With r2SCAN molecular dynamics, we obtain for the recoil ejection of O from the surface of bare α-quartz SiO2(0001), closed by siloxane bridges (kick 50° from the outward normal at a random open azimuth to the O atom, which has 2 O-Si bonds to the surface and is outermost, 1.44 nm² cell at 0 K, one trajectory after a recoil of 12.07 eV) a strongest attractive force pulling the oxygen atom back towards the surface of 5.73 eV/Å, a displacement of O along the outward surface normal at the maximum restoring force of 0.68 Å, an ejection angle from the surface normal as the O clears the surface of 16 deg, a tangential kinetic energy of the oxygen atom as it breaks free of the surface of 0.04 eV, a kinetic energy Ek of the slab as the oxygen atom comes free of the surface of 2.22 eV and a Δr_max of the slab atoms as the ejected O comes clear of 0.72 Å.
With r2SCAN molecular dynamics, we obtain for the recoil ejection of O from the surface of bare monoclinic HfO2(-111) (kick along the outward normal to the O atom, which has 3 O-Hf bonds to the surface and lies 0.46 Å below the highest atom, 1.31 nm² cell at 0 K, one trajectory after a recoil of 10.77 eV) a strongest attractive force pulling the oxygen atom back towards the surface of 5.63 eV/Å, a displacement of O along the outward surface normal at the maximum restoring force of 1.07 Å, an ejection angle from the surface normal as the O clears the surface of 17 deg, a tangential kinetic energy of the oxygen atom as it breaks free of the surface of 0.08 eV, a kinetic energy Ek of the slab as the oxygen atom comes free of the surface of 0.33 eV and a Δr_max of the slab atoms as the ejected O comes clear of 0.17 Å.
With r2SCAN molecular dynamics, we obtain for the recoil ejection of O from the surface of initially clean Ru(0001) with 4.0 O atoms added per nm² (single recoil event of 6.472 eV, outermost O knocked outward at 0° to the surface normal, 3 O-Ru bonds to the substrate, 0.76 nm² supercell at 0 K) a strongest attractive force pulling the oxygen atom back towards the surface of 4.78 eV/Å, a displacement of O along the outward surface normal at the maximum restoring force of 0.80 Å, an ejection angle from the surface normal as the O clears the surface of 5 deg, a tangential kinetic energy of the oxygen atom as it breaks free of the surface of 0.00 eV, a kinetic energy Ek of the slab as the oxygen atom comes free of the surface of 0.16 eV and a Δr_max of the slab atoms as the ejected O comes clear of 0.13 Å.
Calculations on the recoil ejection of O from the surface of rearranged form of bare β-Ga2O3(010) (single recoil event of 8.276 eV, outermost O knocked outward at 0° to the surface normal, 2 O-Ga bonds to the substrate, 1.37 nm² supercell at 0 K) with r2SCAN molecular dynamics yield a strongest attractive force pulling the oxygen atom back towards the surface of 4.72 eV/Å, a displacement of O along the outward surface normal at the maximum restoring force of 0.98 Å, an ejection angle from the surface normal as the O clears the surface of 58 deg, a tangential kinetic energy of the oxygen atom as it breaks free of the surface of 0.88 eV, a kinetic energy Ek of the slab as the oxygen atom comes free of the surface of 0.43 eV and a Δr_max of the slab atoms as the ejected O comes clear of 0.48 Å.
Calculations on the recoil ejection of O from the surface of bare α-Al2O3(0001) (kick along the outward normal to the O atom, which has 3 O-Al bonds to the surface and lies 0.14 Å below the highest atom, 1.37 nm² cell at 0 K, one trajectory after a recoil of 14.14 eV) with r2SCAN molecular dynamics yield a strongest attractive force pulling the oxygen atom back towards the surface of 5.25 eV/Å, a displacement of O along the outward surface normal at the maximum restoring force of 1.25 Å, an ejection angle from the surface normal as the O clears the surface of 40 deg, a tangential kinetic energy of the oxygen atom as it breaks free of the surface of 0.89 eV, a kinetic energy Ek of the slab as the oxygen atom comes free of the surface of 1.35 eV and a Δr_max of the slab atoms as the ejected O comes clear of 1.12 Å.